Calculations on Cd<sub>3</sub>STe<sub>2</sub> in Imm2, No. 44 (-3% biaxial strain in the (001) plane) with DFT-PBEsol yield an energy relative to the unstrained cell of 8.256 meV/atom and a mean in-plane stress, positive in tension of -1.428 GPa.

Calculations on Ti<sub>3</sub>VS<sub>3</sub>Se<sub>5</sub> in P3m1, No. 156 with rev-vdW-DF2 yield a volume of 20.3 Å³ per atom.

Calculations on sulfur mononitride in P2<sub>1</sub>/c, No. 14 with AK13 (remark: doubtful) yield a hole mass (harmonic mean over directions) of 2.574 m_e.

Calculations on Na2TlNbO4 in I-42m with evGW@r²SCAN yield a calculated band gap of 5.51 eV.